First-principles data

- bare Ge(100), with buckled dimers (p(2×2)), N atom (in C2H6N; bonded to 2 C, and to Ge of the surface) of the adsorbed product of the step Hf(NMe2)4 → Hf(NMe2)3* + NMe2*, coverage 0.78 per nm²: PBEsol ΔSCF on r²SCAN+rVV10 geometries (remark: not checked against measurements; the product may have lower forms) ΔEB(N 1s) vs. N bonded to 2 C and 1 Hf in Hf(NMe2)4(g) -0.44 eV
- the gas-phase reaction Si(CH3)3(OCH3) + cyclo[NHSiH2NHSiH2] → Si(CH3)3(NHSiH2NHSiH2OCH3), second reactant: a molecular model of a silazane ring of two Si; surface modeled: silicon nitride: ωB97X-D3(BJ) (remark: a structure keeps a stray imaginary mode) reacting Si-N bond distance in reactant 2 1.73 Å, BO_Mayer(Si–N) of the reacting bond in reactant 2 1.05, Hirshfeld partial charge on Si at the reaction site of the second reactant 0.42 e
- scission of surface-bound CCHC(C)CHCCHC into surface-bound CCHC(C)CHC and CHC on Ru(10-11): rev-vdW-DF2 (remark: this method missed its lab check) activation barrier relative to the adsorbed reactant 0.94 eV
- the aqueous cleavage of the Si-N bond of Si(NH2)(OH)2-N(SiH3)2 (a cluster model of silicon nitride) by H3PO4, 3 further explicit waters, etchant at 1 mol/L, associative path: LC-ωPBE-D3(BJ)/SMD//B3LYP-D4 (remark: this method missed its lab check; probably overstates the barrier, as another protonated group would leave first; ωB97M-V's Si-N barriers are far below those from measured etch rates) Gibbs free energy barrier at 25 °C (largest rise from the reactants or any preceding minimum) 43.8 kJ mol⁻¹, lg(k/s⁻¹) per bond from Eyring theory at 25 °C and c(etchant) = 1 mol/L 5.1
- Co_Ni at the Σ5(310)[001] STGB in NiAl (CsCl structure), 1.29 solute atoms per nm²: r2SCAN (remark: the solute's site lies off the boundary plane; the functionals differ on the solute's moment) magnetic moment of the Co solute 1.15 μ_B
- the intermediate in the aqueous cleavage of the Sn-O bond of Sn(OH)3-OSn(OH)3 (a cluster model of SnO2) by HF2⁻, no further explicit waters, etchant at 1 mol/L, a path on which the metal first binds the new group; at this point: with the bond whole and a new group other than water on the metal: ωB97M-V/SMD//B3LYP-D4 Sn(central)–O(leaving) Wiberg index 0.63, partial charge on the central Sn from IAO population analysis 2.02 e, IAO charge on the leaving O -1.04 e, bond order (Wiberg) of the new Sn–F linkage 0.45
- Pca2_1 HfO2 (010) slab in vacuum (6 cation layers), polar axis c, at -3% biaxial strain, bare: PBEsol on r²SCAN+rVV10 geometries (remark: not checked against measurements) surface energy per unit area (mean of both faces, relative to the equally strained crystal) 1.99 J m⁻², formation energy from unstrained monoclinic (P21/c) bulk 652.6 meV per cation, energy of the bulk counterpart under the same strain above the strain-free bulk P21/c phase 140.6 meV per cation, absolute difference in E_vac between the top and bottom surfaces 0.00 eV
- B in place of one Si atom 4.1 Å below the Si-terminated NbSi2(10-12) surface: rev-vdW-DF2 (remark: this method missed its lab check on pure metals) formation energy of substitutional B at the Si site relative to BH3(g) − 3/2 H2(g) and Si(s) 0.59 eV
- Si(001)-(2×1):H surface with SB steps of the rebonded type, bare only at the reaction site, reaction Ge2H6(g) → GeH3* + GeH3* (dissociative adsorption) at the two atoms of the upper terrace's last dimer (bare Si and bare Si), 4.73 nm² cell: HSE06-D3(BJ)//r²SCAN+rVV10 with a ωB97M-V cluster correction (remark: r2SCAN+rVV10 missed its lab check on barriers; other bonds change too; the product isn't quite the equation's) reverse activation barrier Ea(rev) 1.67 eV
- 2H-WSe2 in P63/mmc, interstitial Ru: HSE06 (remark: a lower state may be missing; this method missed its lab check on levels) ZPL of the conduction-band-to-defect transition (initial charge state +1) 0.89 eV, Franck-Condon shift dFC for capture of an electron by a center of charge +1 0.11 eV, average vibrational quantum for electron capture by a centre of charge +1 24 meV, lower-bound estimate of the Huang–Rhys parameter S for electron trapping in charge state +1 4.4, classical energy barrier to non-radiative electron capture by the defect in charge state +1 1.41 eV, emission peak energy for radiative electron capture in charge state +1 0.78 eV
- the gas-phase reaction Si(NMe2)3(OPh) → Si(NMe2)3 + OPh: ωB97M(2)//PBE0-D3(BJ) (remark: not checked against measurements) bond dissociation enthalpy, ΔH_298 448.1 kJ mol⁻¹
- zinc-blende GaAs in F-43m, chromium replacing gallium (Cr_Ga), charge -1, 4 unpaired electrons: r2SCAN (remark: rough, as its electronic state depends on the k-points; sensitive to a small gap between the defect's levels) Cr self-force constant along the softest principal axis 8.1 eV/Å², on-site force constant of Cr along the intermediate principal axis 9.4 eV/Å², largest eigenvalue of the on-site force-constant matrix of Cr 9.6 eV/Å²
- subsurface interstitial H under the W(110) surface, 1.8 H atoms/nm², most stable site 2.15 to 4.3 Å deep: BEEF-vdW on rescaled rev-vdW-DF2 geometries (remark: the same calculation in rev-vdW-DF2 missed its lab check on pure metals) ΔE_abs for ½ H2(g) → H(abs) (exothermic negative) 1.12 eV, energy relative to the H adatom 1.71 eV
- the gas-phase reaction Sn(GeH3)Cl3 → SnCl3 + GeH3: a collision-limit estimate on r²SCAN-D4//PBE0-D3(BJ) (remark: not checked against measurements) upper bound on log10(k∞/s⁻¹) at 200 °C -7.9, upper bound on log10(k∞/s⁻¹) at 300 °C -3.3, upper bound on log10(k∞/s⁻¹) at 400 °C -0.1
- the reaction TiBr2* → TiBr* + Br* on Si-terminated C49-TiSi2(021) (axes a < c < b): harmonic transition-state theory on r²SCAN+rVV10//rev-vdW-DF2 (remark: the same calculation in rev-vdW-DF2 missed its lab check on barriers) log10 of the forward rate constant in s⁻¹ at 200 °C 10.4, log10 of the forward rate constant in s⁻¹ at 300 °C 10.8, log10 of the forward rate constant in s⁻¹ at 400 °C 11.0, base-10 logarithm of the per-site reverse rate constant in s⁻¹ at 300 °C and unit coverages 7.9
- cubic-derived (Fm-3m) ZrO2 (110) film with 7 layers of metal ions and vacuum on both sides, bare, held to its symmetry: HSE06 on r²SCAN+rVV10 geometries (remark: this method missed its lab check; keeps its phase only while its symmetry is held; the k-mesh can miss a band edge) ionisation potential from the bulk valence band maximum averaged over the two faces 6.24 eV
- gas-phase DEA reaction e⁻ + C2Cl4 → CCl2⁻ + CCl2, parent molecule: tetrachloroethylene: CCSD(T)//ωB97X-D3(BJ) (remark: not checked against measurements) 0 K thermochemical threshold energy 3.28 eV
- BaPtSn3 in I4mm, r2SCAN structure: LAK + Boltzmann transport with a constant relaxation time (remark: the same calculation in r2SCAN missed its lab check on Hall coefficients for a constant mean free path) ordinary Hall coefficient R0 at 295 K in a weak field parallel to a (negative for electron-like carriers) 4.14 ×10⁻¹⁰ m³/C, ordinary Hall coefficient R0 in the low-field limit (T = 295 K, H ∥ c, negative for electrons) 7.27 ×10⁻¹⁰ m³/C, ordinary RH at 295 K (low-field limit, directional average, negative if electron-like) 5.18 ×10⁻¹⁰ m³/C
- electron-impact ion-pair formation from gas-phase MoF(OH) giving Mo(OH)⁺ and F⁻: r²SCAN-D4//ωB97X-D3(BJ) (remark: not checked against measurements) 0 K thermochemical threshold energy 9.86 eV
- bare molybdenum(110), reaction Ru(dmbd)(CO)3 → Ru(dmbd)(CO)2* + CO* (Ru(dmbd)(CO)3 = tricarbonyl(2,3-dimethylbutadiene)ruthenium), 1.12 nm² cell, gas at 10 Pa: transition-state theory on r²SCAN+rVV10 (remark: this method missed its lab check on sticking probabilities; a lower path may exist; the product can fall back, so it assumes a further step that takes 1 s) log10(r_net / s⁻¹) per site at 150 °C, competing reactions neglected 1.9, log10(r_net / s⁻¹) per site at 250 °C, competing reactions neglected 1.6, log10(r_net / s⁻¹) per site at 350 °C, competing reactions neglected 1.4, log10(r_net / s⁻¹) per site at 450 °C, competing reactions neglected 1.3
- RuF5* + AlCl3* -> AlCl3F* + RuF4* on Al-terminated RuAl (100): harmonic transition-state theory on r²SCAN+rVV10//rev-vdW-DF2 (remark: the same calculation in rev-vdW-DF2 missed its lab check on barriers) 200 °C forward rate constant per site at unit coverages, log10(k/s⁻¹) 6.5, 300 °C forward rate constant per site at unit coverages, log10(k/s⁻¹) 7.7, 400 °C forward rate constant per site at unit coverages, log10(k/s⁻¹) 8.6, base-10 logarithm of the per-site reverse rate constant in s⁻¹ at 300 °C and unit coverages -12.1
- single Ru adatom on the Cu(100) surface alloy with 25 at.% In in the outermost layer: RPBE (remark: not checked against measurements; the adatom is metastable, as it's lower once it enters or rearranges the surface; it may sink or react before it hops; the added element's arrangement is assumed) minimum activation energy for surface diffusion by hopping 0.594 eV, surface exchange barrier 0.136 eV
- beta-Ga2O3, carbon diffusing interstitially, path: the lowest for long-range travel along one line, charge 0: r2SCAN (remark: not checked against measurements) migration barrier Em 1.83 eV, migration volume ΔVm = ∂Em/∂P 2.3 Å^3, biaxial strain sensitivity of the activation energy for migration, (001) plane, tension positive 4 meV/%, strain sensitivity of the diffusion (migration) barrier, ∂Em/∂ε, uniaxial stress along [100], tension positive 61 meV/%
- gallium-doped silicon (Fd-3m) with a substitutional dopant concentration of 7.7×10²⁰ cm⁻³ (1.56 at.%), periodic array of neutral dopants, at the undoped r2SCAN lattice, no spin-orbit coupling: r2SCAN (remark: the same calculation in HSE06 missed its lab check) theoretical band gap change of the undoped host at the same hole concentration in a jellium background 0.016 eV, optical mass of the pristine host at the same hole density with compensating jellium 0.366 m_0, ħω_p (unscreened, undoped host with jellium background, equal hole density) 1.71 eV
- pair of neutral Co and Sn atoms in vacuum, lowest electronic state found, relative to the separate atoms: scalar-relativistic PBE0 (remark: not checked against measurements) interatomic potential at 0.3 Å 8474.4 eV, interatomic potential at 0.35 Å 5711.8 eV, interatomic potential at 0.4 Å 3982.2 eV, interatomic potential at 0.45 Å 2874.6 eV, interatomic potential at 0.5 Å 2075.7 eV, interatomic potential at 0.6 Å 1097.5 eV
- gaseous SbH2⁻, singlet, anion of: antimony dihydride: ωB97X-D3(BJ) Hirshfeld partial charge on antimony -0.74 e, Hirshfeld charge q(H) per atom -0.13 e
- amorphous InGaZnO4 of low density (4.75 g/cm³), O atom (neighbours Zn at 1.92 Å (which has 4 O), In at 2.00 Å (4 O), In at 2.08 Å (5 O); 2.39 Å from the defect) at an O vacancy (charge +2; the missing O was bonded to 3 In; nearest metals In at 2.4 Å, In at 2.6 Å, In at 2.9 Å, Zn at 3.1 Å and In at 4.0 Å), 1 eV broadening, energy scale calibrated to ZnO's measured peak: LAK with a full core hole on r²SCAN geometries (remark: such values missed their lab check; a learned potential made the glass) onset energy of the oxygen K-edge NEXAFS spectrum at the 0.25 Mb level 530.41 eV, O K-edge absorption centroid position in the 528–548 eV window 538.30 eV, X-ray absorption peak energy Ep (O K edge, 1st of 4 peaks) 530.6 eV, O K-edge NEXAFS peak energy (2nd peak out of 4) 534.0 eV, oxygen K-edge NEXAFS peak position (3rd peak out of 4) 535.4 eV, location of the 4th of 4 maxima in the O K-edge absorption cross-section 543.7 eV
- TiN(111) terminated by a full O overlayer where the next N plane would sit, with one H per three O, pentakis(dimethylamido)tantalum adsorbed, 0.93 nm² cell: rev-vdW-DF2//r²SCAN+rVV10 (remark: not checked against measurements) molecular E_ads, negative for exothermic adsorption -0.94 eV
- conversion of the ring species cyclo[CH2CH2CH2CH2CH2CH2]* to cyclo[CH2CH2CH2CH2CH2CH]* with release of H* onto Ir(211): rev-vdW-DF2 length of the breaking C-H bond in the transition state 1.50 Å, magnitude of the imaginary frequency at the transition state in the rigid-slab approximation 769 cm^-1, q_ads(TS), net Bader charge 0.08 e, ZPE difference between transition state and initial state -0.10 eV
- SiHCl2 adspecies on the Si termination of NiSi2(111): rev-vdW-DF2 (remark: this method missed its lab check) reaction energy to form it from the gases HCl, SiH4 and H2 -2.42 eV
- ScAl7N8 in Cm, nickel replacing aluminum (Ni_Al), an ordered alloy, on the 2a site with 4 N neighbours at a mean 1.91 Å: r²SCAN with HSE06 band edges (remark: less sure for a partly filled d or f shell; a charge may not be stable; an unsure finite-size correction; the host's gap may be too narrow; this method missed its lab check) (2-/3-) level relative to the valence band maximum 5.31 eV, (2-/3-) level's depth below the conduction band minimum 0.04 eV
- short-circuited Cu(110)/Hf0.5Zr0.5O2(001)/Cu(110) capacitor with a polar Pca2_1 film, 8 cation planes thick, ordered alloy, fcc Cu strained to fit the film, abrupt single-domain model, polarization counted from cubic fluorite, at the interface that the polarization points away from: r²SCAN+rVV10 (remark: not checked against measurements) number of contacts per unit area between film Zr and electrode Cu atoms 7.6 per nm², d_min(Zr_film–Cu_electrode) 2.90 Å, average Zr–Cu contact length (Zr in the film, Cu in the electrode) 3.23 Å